Computed values

When GaInS3 (R3c, rhombohedral) is calculated with PBE+D3, the bulk modulus is 76 GPa.

We ran DFT-PBEsol on GaAlB2P4 (P-42m, tetragonal) and found that its bulk modulus is 116 GPa.

When YLaO2I2 (Imma, orthorhombic) is calculated with SevenNet-l3i5+D3(BJ) (machine-learned potential), the bulk modulus is 31 GPa.

When PbZn3 (Pm-3m, cubic) is calculated with DFT-PBEsol, the bulk modulus is 58 GPa.

We ran DFT-PBEsol on MoHfN2 (P-6m2, hexagonal) and found that its bulk modulus is 314 GPa.

When BaTeS2 (P-42_1m, tetragonal) is calculated with DFT-PBE, the bulk modulus is 33 GPa.

We ran DFT-PBE on LuScPt2Bi2 (R3m) and found that its bulk modulus is 95 GPa.

When Ni2PAs (P-6m2) is calculated with PET-OMat-S (machine-learned potential), the bulk modulus is 150 GPa.

We ran DFT-PBE on ZnGe2O5 (Cmcm, orthorhombic) and found that its bulk modulus is 166 GPa.

We ran MACE-MPA-0 (machine-learned potential) on PbAl2Mn2Ge (P4mm, tetragonal) and found that its bulk modulus is 74 GPa.

We ran DFT (r2SCAN) on Mg4AsBrCl4 (Amm2, orthorhombic) and found that its bulk modulus is 35 GPa.

When Zn8Se2Te5S (Pm, monoclinic) is calculated with Stillinger-Weber (force field), the bulk modulus is 77 GPa.

We ran DFT-PBE on AgCo (P-6m2, hexagonal) and found that its bulk modulus is 129 GPa.

We ran MACE-MPA-0 (machine-learned potential) on AlGaSe3 (R32, rhombohedral) and found that its bulk modulus is 67 GPa.

We ran PET-OMAD-S (machine-learned potential) on AlGaInN3 (P3m1, trigonal) and found that its bulk modulus is 164 GPa.

When zinc-blende InAs (F-43m, cubic) is calculated with MACE-MPA-0 (machine-learned potential), the bulk modulus is 53 GPa. In the lab, it shows a bulk modulus of 58 GPa (cubic).